DFT results

Q: What does rev-vdW-DF2 give for an ordered monolayer of the alkyne C20H38 (R-C≡CH → RCC* + ½ H2, R = octadecyl) on (110) face of bare molybdenum (3.58 molecules per nm², 1 per cell) (remark: this kind of calculation missed its lab check)?
A: The monolayer thickness (from the uncoated surface's top atom to the molecules', not counting H) is 16.7 Å.